Simulation summary

Crystal; Case; Method; Remark; 0 K thermochemical limit for the reaction [eV]
gas-phase dissociative electron attachment e⁻ + SiMe3(vinyl) → SiMe3 + C2H3⁻; -; CCSD(T)//ωB97X-D3(BJ); not checked against measurements; 3.63
gas-phase dipolar dissociation TiCl3(OAc) + e⁻ → TiCl3⁻ + OAc⁺ (rearranged) + e⁻; -; B2GP-PLYP-D3(BJ)//ωB97X-D3(BJ); not checked against measurements; 9.83
the gas-phase dissociative electron attachment e⁻ + MoCp(CO)2(NO) → Mo(CO)2(NO) + Cp⁻; -; PBE0-D3(BJ)//ωB97X-D3(BJ); "not checked against measurements; the double hybrid and the other functionals disagree"; 3.21
the gas-phase dissociative ionization e⁻ + ZrF4(OH2) → ZrF4⁺ + H2O + 2 e⁻; -; B2GP-PLYP-D3(BJ)//ωB97X-D3(BJ); not checked against measurements; 14.75
dissociative attachment process e + RuH2Cl → Cl⁻ + RuH2 in the gas phase; -; PBE0-D3(BJ)//ωB97X-D3(BJ); "not checked against measurements; a species has a lower, rearranged form"; -0.14
electron-impact ion-pair formation from gas-phase SiHCl3 giving SiCl3⁺ and H⁻; -; ωB97M-V//ωB97X-D3(BJ); not checked against measurements; 10.92
the gas-phase dissociative ionization e⁻ + TiF2Cl → TiF2 + Cl⁺ + 2 e⁻; -; ωB97M-V//ωB97X-D3(BJ); not checked against measurements; 17.74
dissociative attachment of a free electron to ZrOF (gas phase, products ZrF⁻ and O); -; CCSD(T)//ωB97X-D3(BJ); not checked against measurements; 6.88
gas-phase dissociative ionization e⁻ + Mg(NMe2)2 → Mg(NMe2)⁺ + NMe2 + 2 e⁻; -; r2SCAN-D4//ωB97X-D3(BJ); "not checked against measurements; a ground state's spin is unsure"; 9.27
dissociative ionisation of gas-phase CH2ClCH2Cl by electron impact, giving CH2Cl⁺, neutral CH2Cl and 2 outgoing electrons; parent molecule: 1,2-dichloroethane; r2SCAN-D4//ωB97X-D3(BJ); -; 12.23
gas-phase dissociative electron attachment e⁻ + MoCpCl → MoCp⁻ + Cl; -; ωB97M-V//ωB97X-D3(BJ); not checked against measurements; 4.36
gas-phase ion-pair formation e⁻ + Si(iBu)F3 → Si(iBu)F2⁺ + F⁻ + e⁻; -; B2GP-PLYP-D3(BJ)//ωB97X-D3(BJ); not checked against measurements; 10.69
gas-phase ion-pair formation e⁻ + SiMe3(NEt2) → SiMe2(NEt2)⁺ + CH3⁻ + e⁻; -; PBE0-D3(BJ)//ωB97X-D3(BJ); not checked against measurements; 9.14
electron-impact ion-pair formation from gas-phase PtOF2 giving PtOF⁺ and F⁻; -; CCSD(T)//ωB97X-D3(BJ); "not checked against measurements; spin-contaminated"; 10.16
Ru(CO)4⁻ formation from gaseous Ru(C2H4)(CO)4 by electron-induced dipolar dissociation with loss of C2H4⁺; -; ωB97M-V//ωB97X-D3(BJ); not checked against measurements; 9.78
gas-phase dissociative electron attachment e⁻ + MeC≡CMe → CH3CC⁻ + CH3; parent molecule: 2-butyne; r2SCAN-D4//ωB97X-D3(BJ); not checked against measurements; 2.52